compound & symmetry & case & method & remark & result \\
\hline
PtGe2 & Pnnm, orthorhombic & DFT-r2SCAN optimised structure, c0 < a0 < b0 & LAK + Boltzmann transport with a constant relaxation time & the same calculation in r2SCAN missed its lab check on Hall coefficients for a constant mean free path & normal Hall coefficient at 295 K (low field along a, negative for n-type conduction) 6.88 ×10⁻¹⁰ m³/C; 295 K ordinary Hall coeff. (low field, B along b, − for electrons, + for holes) 3.58 ×10⁻¹⁰ m³/C; low-field ordinary Hall coefficient RH at 295 K for B ∥ c 4.94 ×10⁻¹⁰ m³/C; low-field ordinary Hall constant at 295 K, averaged over field directions (positive if hole-like) 5.13 ×10⁻¹⁰ m³/C \\
NbN & Fm-3m, cubic & under [111] uniaxial tensile stress & DFT (r2SCAN) & in r2SCAN the structure is unstable, or nearly so, even before it's strained & stored elastic energy at 60% elongation 2126.9 meV/atom \\
stepped H-terminated 4H-SiC(0001) surface with bilayer-high steps & - & reaction SiCl2(g) + H* → SiHCl2* (insertion in a surface bond) at a surface C atom at a step's edge, 2.62 nm² surface cell & r2SCAN+rVV10 & - & transition-state interatomic distance of the Si–C bond made in the reaction 2.61 Å; transition-state interatomic distance of the Si–H bond made in the reaction 1.47 Å; R(C-H) in the transition-state geometry, bond broken 1.87 Å; minimum possible magnitude of the imaginary frequency at the saddle point 1094 cm^-1 \\
Cu substitutional at the Hf site of freestanding single-layer 1T-HfS2 & - & - & rev-vdW-DF2 & such values missed their lab check & (1-/2-) level relative to the valence band maximum 1.15 eV; (1-/2-) level's depth below the conduction band minimum 0.07 eV; Fermi-level position of the -1/-2 charge-state transition, with the vacuum level as zero -5.37 eV \\
amorphous InGaZnO4 cooled from the melt at 3 K/ps & - & O atom (bonded to 3 In and 1 Zn; 3.26 Å from the defect) at interstitial H (charge +1; as a hydroxyl; nearest metals In at 2.3 Å, Zn at 2.4 Å, Zn at 2.4 Å, Ga at 2.7 Å and In at 2.8 Å) & DFT (r2SCAN) & not checked against measurements; a learned potential made the glass; includes a lasting rearrangement of the glass; without the cell's charged background, about 0.2 eV higher per unit of positive charge; with the core hole its sign may differ & O 1s binding energy shift in the initial-state approximation, relative to the O mean in the pristine film -0.05 eV; O 1s binding energy shift without final-state effects, relative to the same atom in the absence of the defect 0.10 eV \\
one Bi atom on suspended single-layer 1H-WS2 with a vacancy cluster of one W plus its six nearest-neighbour S atoms & - & - & RPBE on r2SCAN+rVV10 geometries & the same calculation in r2SCAN+rVV10 missed its lab check; the empty opening is metastable & adsorption energy at the most stable site, relative to the isolated atom (positive = bound) 5.76 eV; energy of the most strongly bound site measured from the adatom state on the pristine sheet -5.84 eV \\
amorphous SiO2 with 4.1 OH/nm² & - & reaction WF6 → WF5* + F* at a full inhibitor layer of acetic acid (bound by AcOH + OH* → C2H3O2* + H2O; 3.4 per nm²), less one molecule per cell,, lateral cell area 1.45 nm², under 10 Pa of gas & transition-state theory on optB88-vdW//r2SCAN+rVV10 & not checked against measurements; one patch of a glass that a learned potential made; the slab has a lower form; with estimated vibrations & decadic logarithm of the rate coefficient in s⁻¹ for reaction out of the adsorbed state at 400 °C 0.9 \\
clean molybdenum (110) surface & - & reaction Mo(CO)6 → Mo(CO)6* (between the inhibitors) at a full inhibitor layer of trimethylamine (bound by NMe3 → C3H8N* + ½ H2; 3.3 per nm²), lateral cell area 1.54 nm², under 10 Pa of gas & transition-state theory on rev-vdW-DF2//r2SCAN+rVV10 & not checked against measurements; from a constrained structure, not a true saddle; the top may be a constrained point on the way into the layer; with estimated vibrations & log10 of the net turnover frequency in s⁻¹ at 150 °C, neglecting competing reactions -1.0; log10 of the net turnover frequency in s⁻¹ at 250 °C, neglecting competing reactions -1.2; log10 of the net turnover frequency in s⁻¹ at 350 °C, neglecting competing reactions -1.2 \\
bare Si(001)-2×1 & - & band of the rock of SiH3 bonded to Si (mixed with the antisymmetric Si-C stretch of C bonded to four Si; rock of SiH2 bonded to C and Si; the higher in wavenumber of 2 such; one mode per cell) at the reacting site after the step Si2H6(g) → Si2H5* + H* (at the two atoms of one dimer (bare Si and bare C)), cell area 2.4 nm² & rev-vdW-DF2 & the product may have lower forms; less sure, as it couples to atoms that were held & harmonic frequency 509 cm^-1 \\
Al(N(CH3)2)2(MeCp) adsorbed on Al/Sc-terminated Al3Sc(111) & - & - & rev-vdW-DF2 & this method missed its lab check on binding energies & G_ads (harmonic), 10 Pa, 200 °C -0.52 eV; G_ads (harmonic), 10 Pa, 300 °C -0.17 eV; G_ads (harmonic), 10 Pa, 400 °C 0.17 eV \\
amorphous HfO2 on an amorphous InGa3Zn2O8 substrate & - & Ga atom (bonded to 4 O at 1.82 to 1.95 Å; 2.5 Å from the defect's centre; 5.1 Å into the amorphous InGa3Zn2O8 from the interface) at an O vacancy (charge +2; 4.1 Å into the amorphous InGa3Zn2O8 from the interface) in a stack & PBEsol ΔSCF on HSE06 geometries & atoms' shifts narrowly missed their lab check; one small model of the interface; includes a wider rearrangement of the stack; atoms move off their sites & change in the same atom's Ga 2p binding energy on introducing the defect 0.64 eV; Ga 2p core-level shift in the initial-state approximation, with respect to the same atom in the absence of the defect 0.72 eV; final-state (screening) contribution to the Ga 2p binding energy shift relative to the same atom in the defect-free structure -0.08 eV \\
OH⁻ attack on a SiH(SiH3)2-GeH3 cluster representing SiGe with Si–Ge bond rupture in aqueous medium & - & 3 extra explicit H2O, [etchant] = 1 M, associative pathway & ωB97M-V/SMD//B3LYP-D4 & this method missed its lab check; ωB97M-V's barriers for Ge and SiGe are far above those from measured etch rates & gas-phase electronic term ΔE‡_gas of the Gibbs energy of activation at 25 °C -99.0 kJ mol⁻¹; continuum solvation term of the activation Gibbs energy ΔG‡ at 25 °C 88.6 kJ mol⁻¹; ZPE part of the Gibbs barrier (25 °C) 10.5 kJ mol⁻¹; thermal enthalpy contribution to the Gibbs free energy of activation at 25 °C -1.4 kJ mol⁻¹; entropic contribution (−TΔS‡) to the Gibbs free energy of activation at 25 °C 58.1 kJ mol⁻¹ \\
amorphous HfO2 on an amorphous InGaZnO4 substrate & - & In atom (bonded to 5 O at 2.19 to 2.35 Å and 1 Ga at 2.96 Å; 1.9 Å from the defect's centre; 4.7 Å into the amorphous InGaZnO4 from the interface) at an O vacancy (charge 0; 6.5 Å into the amorphous InGaZnO4 from the interface) in a stack & HSE06 ΔSCF & atoms' shifts narrowly missed their lab check; one small model of the interface & change in the same atom's In 3d binding energy on introducing the defect 0.05 eV \\
m-HfO2 (011) slab in vacuum (P21/c, 8 cation layers) & - & uncapped, biaxial strain: +3% & r2SCAN+rVV10 & not checked against measurements & average Bader charge on the cations of cation plane 1, counting inwards from the surface (mean of the two sides) 2.58 e; average Bader charge on the cations of cation plane 2, counting inwards from the surface (mean of the two sides) 2.65 e; average Bader charge on the cations of cation plane 3, counting inwards from the surface (mean of the two sides) 2.66 e; average Bader charge on the cations of cation plane 4, counting inwards from the surface (mean of the two sides) 2.66 e \\
CF4 adsorbate on a clean NiAl(110) substrate & - & 1.08 intact molecules per nm² & r2SCAN+rVV10 & - & substrate deformation energy E_def,sub 0.00 eV; adsorbate preparation energy 0.00 eV; ΔE_int of the deformed adsorbate and slab -0.18 eV; non-local van der Waals contribution to the adsorption energy -0.13 eV; change in zero-point energy upon adsorption 0.01 eV; largest harmonic wavenumber of the adsorbed species 1242 cm^-1 \\
polar orthorhombic (Pca21) Hf0.5Zr0.5O2 with Tb on 12.5% of the cation sites and compensating vacancies on 3.12% of the O sites & - & zero stress, one Hf14Zr14Tb4O62 special quasirandom structure (SQS) & hybrid DFT (HSE06) & not checked against measurements; 4f levels left out & calculated band gap (counting any defect levels) 5.33 eV \\
CH3OH* → CH3O* + H* on ethylbenzene-precovered Ru(0001) (1.3 molecules/nm²) & - & 1.59 nm² cell, PhEt: ethylbenzene & rev-vdW-DF2 & this method missed its lab check on clean surfaces' barriers; the clean surface's cell may differ in width & transition-state destabilization relative to the clean surface, both energies referenced to the gas (positive = less stable) -0.06 eV \\
electron-impact fragmentation of WOCl4(OH2) gas into the anion WOCl4⁻ and the cation H2O⁺ & - & - & r2SCAN-D4//ωB97X-D3(BJ) & not checked against measurements & thermochemical threshold Eth(0 K) 9.60 eV \\
Si3N4 & - & N primary knock-on atom (PKA), beta-Si3N4 lattice, 182 atoms, 0 K, site with 3 Si nearest neighbours and on no triad axis, [-0.03 -0.1 0.13 1] knock-on at 60° to an outgoing bond vector, extrapolating to pass 0.3 Å from a Si site after 3.4 Å, single run at recoil energy 56.3 eV & HSE06 on r2SCAN geometries & not checked against measurements & trajectory maximum of E_pot − E_pot(perfect crystal) 42.22 eV \\
gas-phase dissociative electron attachment e⁻ + SnCl3(NEtMe) → SnCl2(NEtMe) + Cl⁻ & - & - & ωB97M-V//ωB97X-D3(BJ) & not checked against measurements & thermochemical threshold Eth(0 K) -0.28 eV \\
ZrO2 in the tetragonal P42/nmc structure with Ga replacing 3.12% of the cations and F replacing 1.56% of the anions & - & zero stress, one Zr31GaO63F special quasirandom structure (SQS) & r2SCAN+rVV10 & - & mean Born charge of gallium 3.31 e; mean Born charge of zirconium 5.42 e; mean Born charge of oxygen -2.69 e; mean Born charge of fluorine -1.64 e \\
the third transition state in the aqueous cleavage of the Si-Sn bond of Si(OH)3-SnH3 (a cluster model of SiGeSn) by F⁻ & - & 3 further explicit waters, etchant at 1 mol/L, associative path; at this point: H transfer & ωB97M-V/SMD//B3LYP-D4 & - & q_IAO(central Si) 1.95 e; IAO charge on the leaving Sn 0.22 e \\
aqueous cleavage of the Si-O bond of Si(OSi(OH)3)F2-OSi(OH)3 (a cluster model of SiO2) by OH⁻ & - & 3 extra explicit H2O, [etchant] = 1 M, associative pathway & ωB97M-V/SMD//B3LYP-D4 & this method missed its lab check & electronic energy of the pre-reaction complex with respect to the separated reactants -125.9 kJ mol⁻¹; electronic energy ΔE of transition state 1 (hydrogen transfer and Si–O bond formation) referenced to the free reactants -98.1 kJ mol⁻¹; ΔEel(separated reactants → intermediate adduct) -157.1 kJ mol⁻¹; ΔE(TS2, Si–O cleavage) relative to separated reactants -103.9 kJ mol⁻¹; electronic energy of the exit-channel complex relative to the separated-reactant asymptote -122.8 kJ mol⁻¹ \\
Al2O3/GaN(0001) interface & - & O vacancy (charge +2; 4.8 Å into the amorphous Al2O3 from the interface at the Ga face (0001) of GaN; nearest its centre are Al at 2.0 Å, O at 2.5 Å and O at 2.6 Å) in a stack & PBEsol on HSE06 geometries & atoms' shifts narrowly missed their lab check; one small model of the interface; the glass has partly ordered; includes a wider rearrangement of the stack & defect-induced Al 2p XPS binding energy shift in the initial-state approximation for the one atom of the higher-valued of 2 types located 3.4 Å from the center of the defect 0.54 eV; defect-induced initial-state O 1s core-level shift for one atom 3.5 Å from the defect center 0.30 eV; defect-induced initial-state O 1s core-level shift for one atom 3.6 Å from the defect center -0.11 eV; defect-induced initial-state O 1s core-level shift for one atom 3.7 Å from the defect center 0.42 eV \\